When ZnInSnSe4 (space group Imma) is calculated with r²SCAN+rVV10, the σ_abs/V for a small spherical nanoparticle in water at λ = 400–700 nm is 5.2 μm²/μm³ and the σ_abs/V for a small spherical nanoparticle in water at λ = 700–1350 nm is 3.3 μm²/μm³.
When ScMg6Ag (space group P-6m2) is calculated with r²SCAN, the σ_abs/V for a small spherical nanoparticle in water at λ = 400–700 nm is 16 μm²/μm³ and the σ_abs/V for a small spherical nanoparticle in water at λ = 700–1350 nm is 3.2 μm²/μm³.
We ran r²SCAN on Nb3In (space group Pm-3n) and found that its σ_abs/V for a small spherical nanoparticle in water at λ = 400–700 nm is 12 μm²/μm³ and its σ_abs/V for a small spherical nanoparticle in water at λ = 700–1350 nm is 4.5 μm²/μm³.
We ran r²SCAN+rVV10 on Sr2CaSnO (space group P4/mmm) and found that its σ_abs/V for a small spherical nanoparticle in water at λ = 400–700 nm is 12 μm²/μm³ and its σ_abs/V for a small spherical nanoparticle in water at λ = 700–1350 nm is 4.4 μm²/μm³.
We ran r²SCAN on Pd3AgZn12 (space group P4/mmm) and found that its σ_abs/V for a small spherical nanoparticle in water at λ = 400–700 nm is 20 μm²/μm³ and its σ_abs/V for a small spherical nanoparticle in water at λ = 700–1350 nm is 2.5 μm²/μm³.
We ran r²SCAN+rVV10 on TaNbTe4 (space group P-6m2) and found that its σ_abs/V for a small spherical nanoparticle in water at λ = 400–700 nm is 6.9 μm²/μm³ and its σ_abs/V for a small spherical nanoparticle in water at λ = 700–1350 nm is 3.2 μm²/μm³.
We ran r²SCAN on Hf2Pd6Au (space group C2/m) and found that its σ_abs/V for a small spherical nanoparticle in water at λ = 400–700 nm is 12 μm²/μm³ and its σ_abs/V for a small spherical nanoparticle in water at λ = 700–1350 nm is 5.2 μm²/μm³.
We ran r²SCAN+rVV10 on Ta3WTe2S6 (space group Imm2) and found that its σ_abs/V for a small spherical nanoparticle in water at λ = 400–700 nm is 6.3 μm²/μm³ and its σ_abs/V for a small spherical nanoparticle in water at λ = 700–1350 nm is 6.1 μm²/μm³.
When Ni3VS4 (space group P-43m) is calculated with r²SCAN, the σ_abs/V for a small spherical nanoparticle in water at λ = 400–700 nm is 15 μm²/μm³ and the σ_abs/V for a small spherical nanoparticle in water at λ = 700–1350 nm is 7.7 μm²/μm³.
We ran r²SCAN on Fe3Co4Pt (space group P4/mmm) and found that its σ_abs/V for a small spherical nanoparticle in water at λ = 400–700 nm is 13 μm²/μm³ and its σ_abs/V for a small spherical nanoparticle in water at λ = 700–1350 nm is 4.6 μm²/μm³.
When Sc3MgO (space group Cmcm) is calculated with r²SCAN, the σ_abs/V for a small spherical nanoparticle in water at λ = 400–700 nm is 27 μm²/μm³ and the σ_abs/V for a small spherical nanoparticle in water at λ = 700–1350 nm is 7.5 μm²/μm³.
We ran r²SCAN on MgHf2Pt2 (space group P4/mbm) and found that its σ_abs/V for a small spherical nanoparticle in water at λ = 400–700 nm is 17 μm²/μm³ and its σ_abs/V for a small spherical nanoparticle in water at λ = 700–1350 nm is 5.8 μm²/μm³.
When Li3PrBi2 (space group P-3m1) is calculated with r²SCAN, the σ_abs/V for a small spherical nanoparticle in water at λ = 400–700 nm is 11 μm²/μm³ and the σ_abs/V for a small spherical nanoparticle in water at λ = 700–1350 nm is 2.8 μm²/μm³.
We ran r²SCAN on PuAgCd (space group P-6m2) and found that its σ_abs/V for a small spherical nanoparticle in water at λ = 400–700 nm is 15 μm²/μm³ and its σ_abs/V for a small spherical nanoparticle in water at λ = 700–1350 nm is 5.0 μm²/μm³.
We ran r²SCAN+rVV10 on La6P2TeS3 (space group C2/m) and found that its σ_abs/V for a small spherical nanoparticle in water at λ = 400–700 nm is 11 μm²/μm³ and its σ_abs/V for a small spherical nanoparticle in water at λ = 700–1350 nm is 28 μm²/μm³.
When CaAu2Zn10 (space group Fmmm) is calculated with r²SCAN, the σ_abs/V for a small spherical nanoparticle in water at λ = 400–700 nm is 14 μm²/μm³ and the σ_abs/V for a small spherical nanoparticle in water at λ = 700–1350 nm is 2.4 μm²/μm³.
When TiMnAl6 (space group P4/mmm) is calculated with r²SCAN, the σ_abs/V for a small spherical nanoparticle in water at λ = 400–700 nm is 8.7 μm²/μm³ and the σ_abs/V for a small spherical nanoparticle in water at λ = 700–1350 nm is 3.4 μm²/μm³.
When YMg2Sn3 (space group Cmmm) is calculated with r²SCAN, the σ_abs/V for a small spherical nanoparticle in water at λ = 400–700 nm is 14 μm²/μm³ and the σ_abs/V for a small spherical nanoparticle in water at λ = 700–1350 nm is 3.8 μm²/μm³.
We ran r²SCAN+rVV10 on La2AgBi (space group P4/mmm) and found that its σ_abs/V for a small spherical nanoparticle in water at λ = 400–700 nm is 17 μm²/μm³ and its σ_abs/V for a small spherical nanoparticle in water at λ = 700–1350 nm is 7.2 μm²/μm³.
When Pt2CuGe (space group Fmmm) is calculated with r²SCAN, the σ_abs/V for a small spherical nanoparticle in water at λ = 400–700 nm is 13 μm²/μm³ and the σ_abs/V for a small spherical nanoparticle in water at λ = 700–1350 nm is 5.2 μm²/μm³.
When KYbS2 (space group R-3m) is calculated with r²SCAN, the σ_abs/V for a small spherical nanoparticle in water at λ = 400–700 nm is 3.0 μm²/μm³ and the σ_abs/V for a small spherical nanoparticle in water at λ = 700–1350 nm is 4.1 μm²/μm³.
When Sr2LaYSe4 (space group P2/m) is calculated with r²SCAN+rVV10, the σ_abs/V for a small spherical nanoparticle in water at λ = 400–700 nm is 10 μm²/μm³ and the σ_abs/V for a small spherical nanoparticle in water at λ = 700–1350 nm is 31 μm²/μm³.
When Ca3Cu2Sn3 (space group Cmcm) is calculated with r²SCAN, the σ_abs/V for a small spherical nanoparticle in water at λ = 400–700 nm is 17 μm²/μm³ and the σ_abs/V for a small spherical nanoparticle in water at λ = 700–1350 nm is 6.4 μm²/μm³.
When Sr3Pd2Cu3 (space group Cmcm) is calculated with r²SCAN, the σ_abs/V for a small spherical nanoparticle in water at λ = 400–700 nm is 26 μm²/μm³ and the σ_abs/V for a small spherical nanoparticle in water at λ = 700–1350 nm is 8.6 μm²/μm³.